First-principles data

## Ca2Ti2S3O3 (Fmm2, #42)
r2SCAN+D3(BJ) results
calculated band gap: 0.9 eV

## W4Mo5 (I4/mmm), (110) surface, 6.7 Å film
HSE06 results
calculated band gap: 0.0 eV

## BaZnO2 (Cmcm)
r²SCAN results
calculated band gap: 2.8 eV

## (10-10)-oriented Sc3ZnAl3Ge2 surface (P-62m, #189), 11.7 Å film
HSE06 results
calculated band gap: 0.0 eV

## Hf6Ni2CO (C2/m, #12)
WC results
calculated band gap: 0.0 eV

## (1 0 0)-oriented Mn3Ga2Al2 surface (C2/m, #12), 4.0 Å film
HISS results
calculated band gap: 0.0 eV

## (1 0 0)-oriented BaMnCoP2 surface (I-4m2, #119), 3.8 Å film
r²SCAN results
calculated band gap: 0.0 eV

## BeCd3S2Te2 (R3m), (11-20) surface, 4.2 Å film
HSE12 results
calculated band gap: 3.5 eV

## AuGa, thin film exposing the (10-10) face, about 10 Å thick
HSE06 results
calculated band gap: 0.0 eV

## (0 1 0)-oriented ordered Cd0.2Hg0.4Zn0.4Se surface (Imm2, #44), 6.3 Å film
GGA-PBEsol results
calculated band gap: 1.0 eV

## Zr6NbRh5 (Immm)
HSE06 results
calculated band gap: 0.0 eV

## ordered PbSnS0.5Te1.5 (C2/m, #12)
vdW-DF3-opt1 results
remark: doubtful: the gap is so narrow that the bands may be crossed or inverted
calculated band gap: 0.1 eV